solid Sn(iPr-amd)2, molecular crystal, space group Pbca, 8 formula units per primitive cell by rev-vdW-DF2 (remark: this method missed its lab check on differences between like compounds; probably too high, as the crystal has no thermal expansion or disorder) => sublimation entropy at 298 K and 1 bar 235 J/(mol K)